First-principles data

formula; symmetry; case; functional; result
orthorhombic Sr2ScGaTe5; Cmc21; (010) surface plane, top layer ScTe, then Te; r2SCAN+rVV10; "outer atoms move out from slab middle (Sc) -0.37 Å; outer atoms move out from slab middle (Te) 0.10 Å"
orthorhombic Ta3Mo5; Immm; (011) surface plane, top layer a half-occupied layer of Ta, then Mo, Mo, Ta, Mo and Ta; r²SCAN; outer atoms move out from slab middle (Ta) -0.21 Å
AgCu2O2(SO4)2; C2/m; (10-1) surface, ending in half a plane of Ag over O; r²SCAN; outer atoms move out from slab middle (Ag) -2.28 Å
tetragonal ordered InAs0.5P0.5; I-42d; (110) surface plane, top layer In2AsP, then In2AsP; r2SCAN+rVV10; "outer atoms move out from slab middle (In) -0.45 Å; outer atoms move out from slab middle (As) 0.28 Å; outer atoms move out from slab middle (P) 0.22 Å"
RhSi3P3; P21; (001) surface, ending in P over SiP; r²SCAN; outer atoms move out from slab middle (P) -0.01 Å
tetragonal BaRu2P2; I4/mmm; (101) surface plane, top layer P, then Ru; r²SCAN; outer atoms move out from slab middle (P) -0.03 Å
AgVP2O7; P21/c; (001) surface, ending in 2 O over P2O, 2 O and O; r2SCAN+U; outer atoms move out from slab middle (O) -0.05 Å
trigonal lithium hexafluorozirconate (Li2ZrF6); P-31m; (0001) surface plane, top layer a half-occupied layer of Li, then 3 F; r²SCAN; outer atoms move out from slab middle (Li) -0.54 Å
orthorhombic Sr4RhTaO8; Cmmm; (021) surface plane, top layer a half-occupied layer of Rh, then O; r²SCAN; outer atoms move out from slab middle (Rh) -0.68 Å
CaCu5-type LaCo5; -; (10-11) surface plane, top layer a half-occupied layer of Co, then Co and LaCo2; r²SCAN; outer atoms move out from slab middle (Co) -0.18 Å
tetragonal Ca3Mn2O6; I4/mmm; (101) surface plane, top layer MnO, then O; r2SCAN+U; "outer atoms move out from slab middle (Mn) -0.09 Å; outer atoms move out from slab middle (O) 0.08 Å"
fcc aluminum; -; (100) surface plane, top layer Al, then Al; r²SCAN; outer atoms move out from slab middle (Al) -0.07 Å
tetragonal La3Ni4P4O2; I4/mmm; (1013) surface plane, top layer Ni2P2O, then La; r²SCAN; outer atoms move out from slab middle (O) 0.00 Å
hexagonal BaLaPd4Sn2; P-6m2; (0001) surface plane, top layer a half-occupied layer of Ba, then Pd; r²SCAN; outer atoms move out from slab middle (Ba) -0.47 Å
monoclinic AgAsSe; P21; (100) surface plane, top layer Ag, then As; r²SCAN; outer atoms move out from slab middle (Ag) -1.81 Å
rhombohedral Sr3MgIrO6; R-3c; (11-20) surface plane, top layer 2 Sr, then 2 O; r²SCAN; outer atoms move out from slab middle (Sr) -0.21 Å